formula, system, theory, result
Pca2₁ HfO2 with Mg on 3.12% and Ta on 6.25% of the cation sites, "σ = 0, Hf29Ta2MgO64 SQS (one configuration), homogeneous P reversal through P4_2/nmc", r2SCAN+rVV10, volume per cation site at the transition state 33.14 Å^3; calculated band gap (at the transition state) 4.41 eV
"ZnO, layered hexagonal, buckling suppressed by constraint, Ga dopant on 4.17% and compensating V_cation on 2.08% of cation sites", "zero stress, one Zn45Ga2O48 special quasirandom structure (SQS)", r2SCAN+rVV10, V per cation 22.33 Å^3; c-to-a ratio 1.301
"HfO2 (polar orthorhombic, No. 29) doped with Y on 3.12% of cation sites and H on 1.56% of anion sites", "zero stress, one Hf31YO63H special quasirandom structure (SQS)", r2SCAN+rVV10, V per cation 33.24 Å^3; mean polar off-site displacement of the anion sublattice from fluorite 0.283 Å
Zn0.67Mg0.33O in the NaCl (B1) structure containing 16.7% strontium on the metal sites, "zero stress, one Zn24Mg16Sr8O48 special quasirandom structure (SQS)", r2SCAN+rVV10, V per cation 21.87 Å^3